rearranged form of bare C54-TiSi2(001), after adsorbing 15.3 F per nm², removal of one surface atom as Ti(g), 1.57 nm² cell by RPBE//r2SCAN+rVV10 (remark: not checked against measurements; a rebuilt layer, which a real surface needn't reach; an upper bound) -> energy required for removal at the least strongly held site found, any ligands being taken from the surface 7.02 eV
bare Ag(111) following oxygen adsorption, 4.6 × 10¹⁴ cm⁻² O added, removal of one surface atom as Ag(g), 0.86 nm² surface cell by RPBE//r2SCAN+rVV10 (remark: not checked against measurements; a rebuilt layer, which a real surface needn't reach; an upper bound) -> energy required for removal at the least strongly held site found, any ligands being taken from the surface 2.21 eV
initially clean rutile SnO2(110) with 3.1 O atoms per nm² each replaced by 2 F atoms, removal of one surface atom as SnF4(g), 1.29 nm² surface cell by RPBE//r2SCAN+rVV10 (remark: not checked against measurements; an upper bound; sensitive to the slab's thickness) -> energy required for removal at the least strongly held site found, any ligands being taken from the surface 3.30 eV
SrO-terminated tetragonal SrTiO3 (001), originally clean, after adsorbing 9.9 HF per square nanometre, removal of one surface atom as SrF2(g), 1.21 nm² surface cell by HSE06//r2SCAN+rVV10 (remark: not checked against measurements; a rebuilt layer, which a real surface needn't reach; an upper bound) -> energy required for removal at the least strongly held site found, any ligands being taken from the surface 3.75 eV
initially bare Si0.5Ge0.5(100), with buckled dimers (p(2×2)), after adsorbing 13.1 Br per nm², removal of one surface atom as SiBr4(g), 1.23 nm² cell by r2SCAN+rVV10 (remark: not checked against measurements; a rebuilt layer, which a real surface needn't reach; an upper bound; one random arrangement of the alloy) -> energy required for removal at the least strongly held site found, any ligands being taken from the surface 0.53 eV
Cl-for-NH2 exchanged GaN(10-10) at 4.1 per nm², with one NH2 on each top Ga and one H on each top N before the exchange, removal of one surface atom as GaCl3(g), 0.99 nm² surface cell by RPBE//r2SCAN+rVV10 (remark: not checked against measurements; an upper bound) -> energy required for removal at the least strongly held site found, any ligands being taken from the surface 7.08 eV
4H-SiC(11-20), originally bare, with an adsorbed HF density of 11.2 nm⁻², removal of one surface atom as SiF3(g), 1.07 nm² surface cell by rev-vdW-DF2//r2SCAN+rVV10 (remark: not checked against measurements; a rebuilt layer, which a real surface needn't reach; an upper bound) -> energy required for removal at the least strongly held site found, any ligands being taken from the surface 4.16 eV
F-exchanged Si(100)-(2×1):Br (one Br per dimer atom) with 5.1 Br per nm² converted to F, removal of one surface atom as SiF2(g), 1.18 nm² surface cell by r2SCAN+rVV10 (remark: not checked against measurements; an upper bound) -> energy required for removal at the least strongly held site found, any ligands being taken from the surface 4.92 eV
initially bare ZrN(100), after replacing 2.4 N per nm² by 2 O each, removal of one surface atom as Zr(g), 0.84 nm² cell by r2SCAN+rVV10 (remark: not checked against measurements; a rebuilt layer, which a real surface needn't reach; an upper bound) -> energy required for removal at the least strongly held site found, any ligands being taken from the surface 7.79 eV
germanium (110), monolayer hydrogen-terminated (one H per top Ge atom), after 4.4 H per nm² are replaced by chlorine, removal of one surface atom as GeCl2(g), 1.36 nm² surface cell by HSE06//r2SCAN+rVV10 (remark: not checked against measurements; an upper bound) -> energy required for removal at the least strongly held site found, any ligands being taken from the surface 3.05 eV
restructured a-Al2O3 with F after adsorption of 7.2 HF molecules per nm², removal of one surface atom as H2O(g), 1.11 nm² surface cell by RPBE//r2SCAN+rVV10 (remark: not checked against measurements; a rebuilt layer, which a real surface needn't reach; an upper bound; one patch of a glass that a learned potential made) -> energy required for removal at the least strongly held site found, any ligands being taken from the surface 0.63 eV
bare Ir(100) following fluorine adsorption, 6.8 × 10¹⁴ cm⁻² F added, removal of one surface atom as IrF4(g), 1.18 nm² surface cell by r2SCAN+rVV10 (remark: not checked against measurements; an upper bound) -> energy required for removal at the least strongly held site found, any ligands being taken from the surface 6.07 eV
hexagonal La2O3 (0001), bare before modification, with 5.8 O/nm² substituted by 2 F each, removal of one surface atom as LaF3(g), 1.20 nm² surface cell by r2SCAN+rVV10 (remark: not checked against measurements; a rebuilt layer, which a real surface needn't reach; an upper bound; the slab may be too thin) -> energy required for removal at the least strongly held site found, any ligands being taken from the surface 7.60 eV
(111)-oriented bixbyite-phase In2O3 with HCl adsorbed on its previously bare surface at an areal density of 10.1 nm⁻², removal of one surface atom as InCl3(g), 1.78 nm² surface cell by RPBE//r2SCAN+rVV10 (remark: not checked against measurements; a rebuilt layer, which a real surface needn't reach; an upper bound) -> energy required for removal at the least strongly held site found, any ligands being taken from the surface 0.20 eV
hydroxylated monoclinic ZrO2(001), with 7.5 bridging OH per nm², after adsorbing 3.7 HF per nm², removal of one surface atom as ZrF4(g), 1.07 nm² cell by r2SCAN+rVV10 (remark: not checked against measurements; an upper bound) -> energy required for removal at the least strongly held site found, any ligands being taken from the surface 5.93 eV
initially clean (100) surface of NbN after 7.7 N per nm² have each been replaced by 3 F, removal of one surface atom as Nb(g), 0.78 nm² surface cell by r2SCAN+rVV10 (remark: not checked against measurements; a rebuilt layer, which a real surface needn't reach; an upper bound; its electronic state is in doubt; r2SCAN+rVV10's magnetism here may be an artefact; the slab may be too thin) -> energy required for removal at the least strongly held site found, any ligands being taken from the surface 9.37 eV
initially bare Rh(111), after adsorbing 12.1 F per nm², removal of one surface atom as Rh(g), 0.75 nm² cell by r2SCAN+rVV10 (remark: not checked against measurements; a rebuilt layer, which a real surface needn't reach; an upper bound; r2SCAN+rVV10's magnetism here may be an artefact) -> energy required for removal at the least strongly held site found, any ligands being taken from the surface 6.14 eV
bare Ru(10-10) following hydrogen adsorption, 4.4 × 10¹⁴ cm⁻² H added, removal of one surface atom as Ru(g), 0.92 nm² surface cell by rev-vdW-DF2//r2SCAN+rVV10 (remark: not checked against measurements; an upper bound; its electronic state is in doubt; r2SCAN+rVV10's magnetism here may be an artefact) -> energy required for removal at the least strongly held site found, any ligands being taken from the surface 8.25 eV
HF-covered fluorinated anatase TiO2(001) (4.7 terminal F and 4.7 adsorbed HF per nm²), removal of one surface atom as H2O(g), 1.28 nm² surface cell by RPBE//r2SCAN+rVV10 (remark: not checked against measurements; a rebuilt layer, which a real surface needn't reach; an upper bound) -> energy required for removal at the least strongly held site found, any ligands being taken from the surface 0.63 eV
AlN(0001) at 3 F per 4 top-layer Al, in which 3.0 N atoms per nm² have each been replaced by 3 F, removal of one surface atom as AlF3(g), 1.00 nm² surface cell by rev-vdW-DF2//r2SCAN+rVV10 (remark: not checked against measurements; a rebuilt layer, which a real surface needn't reach; an upper bound; the polar slab has an unscreened field) -> energy required for removal at the least strongly held site found, any ligands being taken from the surface 2.36 eV
hydrogen-terminated diamond(100) (2×1), a single H on every dimer atom, after 1.0 HF per nm² have adsorbed, removal of one surface atom as CH2(g), 1.01 nm² surface cell by RPBE//r2SCAN+rVV10 (remark: not checked against measurements; a rebuilt layer, which a real surface needn't reach; an upper bound) -> energy required for removal at the least strongly held site found, any ligands being taken from the surface 5.05 eV
initially bare Nb(110), after adsorbing 6.5 H per nm², removal of one surface atom as Nb(g), 0.92 nm² cell by rev-vdW-DF2//r2SCAN+rVV10 (remark: not checked against measurements; an upper bound) -> energy required for removal at the least strongly held site found, any ligands being taken from the surface 8.74 eV
HBr/GaAs(110) (0.7 molecules nm⁻² adsorbed on the clean surface), removal of one surface atom as GaBr(g), 1.35 nm² surface cell by HSE06//r2SCAN+rVV10 (remark: not checked against measurements; an upper bound) -> energy required for removal at the least strongly held site found, any ligands being taken from the surface 2.41 eV
initially bare Cu2O(111), after adsorbing 14.5 HCl per nm², removal of one surface atom as H2O(g), 1.24 nm² cell by r2SCAN+rVV10 (remark: not checked against measurements; a rebuilt layer, which a real surface needn't reach; an upper bound) -> energy required for removal at the least strongly held site found, any ligands being taken from the surface 0.83 eV
initially bare cubic TaN(100), after adsorbing 20.8 F per nm², removal of one surface atom as NF3(g), 0.77 nm² cell by r2SCAN+rVV10 (remark: not checked against measurements; a rebuilt layer, which a real surface needn't reach; an upper bound; r2SCAN+rVV10's magnetism here may be an artefact; the slab may be too thin; the starting surface has a lower form) -> energy required for removal at the least strongly held site found, any ligands being taken from the surface 15.48 eV
clean InP(110) surface after uptake of 2.7 F atoms/nm², removal of one surface atom as PF3(g), 1.47 nm² surface cell by rev-vdW-DF2//r2SCAN+rVV10 (remark: not checked against measurements; a rebuilt layer, which a real surface needn't reach; an upper bound) -> energy required for removal at the least strongly held site found, any ligands being taken from the surface 1.10 eV
bare Mo(211) following nitrogen adsorption, 16.5 × 10¹⁴ cm⁻² N added, removal of one surface atom as Mo(g), 0.97 nm² surface cell by rev-vdW-DF2//r2SCAN+rVV10 (remark: not checked against measurements; a rebuilt layer, which a real surface needn't reach; an upper bound; its electronic state is in doubt; r2SCAN+rVV10's magnetism here may be an artefact) -> energy required for removal at the least strongly held site found, any ligands being taken from the surface 7.54 eV
restructured amorphous SiO2 surface bearing OH groups following uptake of 4.1 HF per nm², removal of one surface atom as H2O(g), 1.45 nm² surface cell by r2SCAN+rVV10 (remark: not checked against measurements; a rebuilt layer, which a real surface needn't reach; an upper bound; one patch of a glass that a learned potential made) -> energy required for removal at the least strongly held site found, any ligands being taken from the surface 0.82 eV
initially clean (010) facet of α-phase MoO3 with HCl adsorbed to a surface density of 5.4 × 10¹⁴ molecules/cm², removal of one surface atom as H2O(g), 1.29 nm² surface cell by rev-vdW-DF2//r2SCAN+rVV10 (remark: not checked against measurements; a rebuilt layer, which a real surface needn't reach; an upper bound; the slab may be too thin) -> energy required for removal at the least strongly held site found, any ligands being taken from the surface 3.74 eV